perturbation theory (r2SCAN) predicts that InGa$_2$AsTe$_3$ in Cm, monoclinic (temperature: 300, bands: hse06, carriers: holes, doping: 19) has an electronic permittivity, as AMSET was given it of 10.4.

the Bethe-Salpeter equation (on r2SCAN's bands) gives cesium lithium chromium oxide (CsLiCrO$_4$) in F$\bar{4}$3m, cubic a binding energy of the lowest singlet exciton by the Bethe-Salpeter equation of 3.193 eV, a height of the first bright exciton above the lowest singlet of 402 meV, a total oscillator strength of the first bright exciton of 0.59 per nm³, a best-polarised oscillator strength of the first bright exciton of 0.6 per nm³ and a height of the lowest singlet exciton above the lowest triplet of 474.4 meV.